First-principles data

1. K2UBr6 (P-31m): r2SCAN+rVV10 absolute value of the spin moment μS at the U site (SOC included) 1.81 Bohr magnetons, total spin moment M_spin with spin–orbit coupling (SOC) 1.88 μB per formula unit
2. hexagonal MoO3 (P63/m): DFT-r2SCAN number of electrons in occupied 4d states per Mo atom 3.4, Mo 4d-band center vs. VBM (occupied states) -3.74 eV, number of electrons in occupied 2p states per O atom 4.6, O 2p-band center vs. VBM (occupied states) -2.23 eV
3. tetragonal Rb2PaI2Cl4 (I4/mmm): r2SCAN+rVV10 absolute value of the spin moment μS at the Pa site (SOC included) 0.85 Bohr magnetons
4. rhombohedral Co3S8 (R-3): DFT-r2SCAN average Bader charge of Co 0.75 e, average Bader charge of S -0.28 e
5. tetragonal BaIr2Zn2 (I4/mmm): DFT-r2SCAN volume-specific absorption cross-section σ_abs/V of a small sphere in H₂O (400–700 nm) 12 μm²/μm³, volume-specific absorption cross-section σ_abs/V of a small sphere in H₂O (700–1350 nm) 2.7 μm²/μm³
6. monoclinic SrV2TeO8 (C2/m): DFT-r2SCAN stiffness coefficient c46 -8.0 GPa
7. orthorhombic CaMgAuAl (Amm2): DFT-r2SCAN Ca-3d N(EF) per eV per Ca atom 0.38, Au-5d N(EF) per eV per Au atom 0.047, Al-3p N(EF) per eV per Al atom 0.39
8. hexagonal SrIr3B2 (P6/mmm): DFT-r2SCAN ε2^inter(0.5 eV) 17, ε2^inter(0.75 eV) 19, ε2^inter(1 eV) 27, ε2^inter(1.25 eV) 19, ε2^inter(1.5 eV) 12, ε2^inter(2 eV) 11
9. monoclinic Sc3SiSe (P21/m): DFT-r2SCAN number of electrons in occupied 3d states per Sc atom 1.9, band center ε_3d − EF of occupied Sc states -1.77 eV, number of electrons in occupied 3p states per Si atom 3.5, band center ε_3p − EF of occupied Si states -2.28 eV, number of electrons in occupied 4p states per Se atom 4.7, band center ε_4p − EF of occupied Se states -4.78 eV
10. tetragonal Ta3W2Rh (P4/mmm): DFT-r2SCAN bulk modulus B0 256 GPa
11. orthorhombic Ba5P2O2 (Ima2): r2SCAN+rVV10 stiffness coefficient c44 23.4 GPa, stiffness coefficient c55 15.8 GPa, stiffness coefficient c66 20.0 GPa
12. orthorhombic Sc2AuSi (Amm2): DFT-r2SCAN shortest Au–Si bond length 2.62 angstrom, shortest Sc–Si bond length 2.81 angstrom, shortest Sc–Au bond length 2.82 angstrom
13. cubic K2PtPaO6 (Fm-3m): DFT-r2SCAN Pt-5d N(EF) per eV per Pt atom 1.52, Pa-6d N(EF) per eV per Pa atom 0.014, Pa-5f N(EF) per eV per Pa atom 0.12, O-2p N(EF) per eV per O atom 0.46
14. VRh6Zn5 (Cmmm): DFT-r2SCAN G 81.1 GPa, Young's modulus E 215 GPa, Poisson's ratio 0.33, D_calc 10.4 g/cm3, bulk modulus −V(∂P/∂V) 206 GPa, universal anisotropy index (5G_V/GR + KV/KR − 6) 0.49
15. orthorhombic Sr3Sb2O (Cmcm): r2SCAN+rVV10 R at λ = 450 nm 19 %, R at λ = 550 nm 36 %, R at λ = 633 nm 38 %, R at λ = 650 nm 38 %
16. monoclinic V5W2Mo5 (C2/m): DFT-r2SCAN ΔHf -0.11 eV/atom
17. triclinic C18H20CuN6O8 (P-1): r2SCAN+rVV10 n-type DOS effective mass 7.4 mₑ, effective conduction band density of states (300 K) 5e+20 cm^-3, E(next same-spin CB) − E(lowest CB) 1.08 eV, ΔE from CBM to opposite-spin CBM 1.11 eV, hole effective mass mp* 30 mₑ, mdh* 8.6 mₑ
18. tetragonal Zr4Fe5Al (P4/mmm): DFT-r2SCAN real part of the dielectric function at 633 nm 1.9, imaginary part of the dielectric constant at a wavelength of 633 nm 25
19. Pb2Gd2O7 (Fd-3m): r2SCAN shifted to the HSE06 gap 589 nm absorption coefficient due to k-conserving transitions 0.00 per μm, ideal solar conversion efficiency of a 0.5 micron thick PV cell without phonon-assisted absorption 4.0 %
20. hexagonal Sc3AgAl3Si2 (P-62m): DFT-r2SCAN G 58.2 GPa, Young's modulus E 147 GPa, Poisson's ratio 0.26, D_calc 4.01 g/cm3, bulk modulus −V(∂P/∂V) 103 GPa, universal anisotropy index (5G_V/GR + KV/KR − 6) 0.45
21. trigonal RbPuMo2O8 (P-3m1): r2SCAN shifted to the HSE06 gap n(0) 1.86, high-frequency dielectric constant 3.45, refractive index n (λ = 589 nm) 1.95, long-wavelength refractive-index anisotropy 0.001, birefringence at 589 nm 0.042, direct absorption edge (α = 1 μm⁻¹) 2.71 eV
22. tetragonal TaMn4Ni15 (P4/mmm): DFT-r2SCAN magnetic moment 1.10 μB/atom
23. Sr5Mg4Ga (P4/mmm): DFT-r2SCAN volume-specific absorption cross-section σ_abs/V of a small sphere in H₂O (400–700 nm) 35 μm²/μm³, volume-specific absorption cross-section σ_abs/V of a small sphere in H₂O (700–1350 nm) 8.8 μm²/μm³
24. monoclinic La8Ir2Pt3 (C2/m): DFT-r2SCAN shortest La–Ir bond length 2.82 angstrom, shortest La–Pt bond length 2.91 angstrom